| Crystal | Space group | Case | Functional | Electron work function [eV] |
|---|---|---|---|---|
| AlLa6Te2 | P-62m, no. 189 | (10-10) facet, t_film = 14.9 Å | r2SCAN+D3(BJ)-ATM | 3.0 |
| YZrGe | P4/nmm | (100) surface, 8.3 Å film | DFT-HSE06 | 3.4 |
| Zn2PdBa | Cmcm, no. 63 | (001) facet, t_film = 11.3 Å | DFT-PBEsol | 3.5 |
| Ga2Rh3V | P4/mmm, no. 123 | (110) facet, t_film = 6.0 Å | DFT-HSE06 | 4.6 |
| HfBe2 | P6/mmm, no. 191 | (11-20) facet, t_film = 15.1 Å | DFT-HSE06 | 4.3 |
| CuTi3 | P4/mmm, no. 123 | (110) facet, t_film = 4.0 Å | r2SCAN+rVV10 | 4.2 |
| VMoS4 | C2/m, no. 12 | 2D sheet, 2 monolayers | r2SCAN+D3(BJ) | 6.1 |
| Ru2Mo | - | (0001)-oriented film, thickness ≈ 13 Å | HSE12s | 4.5 |
| SnTiZr | - | (001)-oriented film, thickness ≈ 8 Å, indices referred to the ordered cell, Pb substituted for the outermost Sn | WC | 3.4 |
| MoTiHf2N2 | Amm2, no. 38 | (010) facet, t_film = 3.7 Å | DFT-HSE06 | 3.7 |
| TiTe5 | Cmcm, no. 63 | 2D sheet, 2 monolayers | MGGAC | 4.6 |
| Ta2La3N6 | - | (101)-oriented film, approx. thickness 12 Å, Sb instead of the outermost Ta | DFT-r2SCAN | 3.9 |